Calculated properties

HISS run on CrSi (P4/nmm), (110) surface, 10.6 Å film finished: computed band-gap energy = 0.0 eV [experiment: bulk CrSi (P213): band gap = 0 eV (metallic, no gap)]